Simulation summary

With r2SCAN+rVV10, we obtain for the band of the rock of CH3 bonded to Si (mixed with the antisymmetric Si-C stretch of CH3 bonded to Si; the 2nd highest in wavenumber of 3 such; 2 modes per cell) at the reacting site before the step O-SiMe3* + SiH2(NEt2)2 → O-SiH2(NEt2)* + SiMe3(NEt2) (earlier: SiMe3(NMe2) binds at O-H and loses NMe2 as HNMe2) on SiO$_{2}$(101) (α-cristobalite, 4.9 single silanols/nm²) (simulation cell of 1.6 nm²) a share of the named motion in the band of 58 %.